Calculated properties

With SevenNet-0 (machine-learned potential), we obtain for Ir2O2F3 [C2/c] an arithmetic mean of the Voigt and Reuss shear moduli of 29.58 GPa, an E_VRH of 80.95 GPa, a Poisson's ratio from the Hill-averaged bulk and shear moduli of 0.368, a longitudinal wave speed cL in a polycrystal of 3.930 km s⁻¹, an isotropic aggregate VS of 1.794 km s⁻¹ and a θD from elastic constants of 261.4 K.